{"compound": "O4Sn2Ti", "space_group": "P42/mbc, tetragonal", "method": "r2SCAN with independent particles and HSE06's gap", "photovoltaic efficiency limit for an absorber thickness of 30 nm [%]": 4.2}
{"compound": "AuI3Rb", "space_group": "C2/m, monoclinic", "method": "r2SCAN+rVV10 with independent particles and HSE06's gap", "remark": "on HSE06's gap", "photovoltaic efficiency limit for an absorber thickness of 30 nm [%]": 17.9, "α(589 nm) [per μm]": 35.65}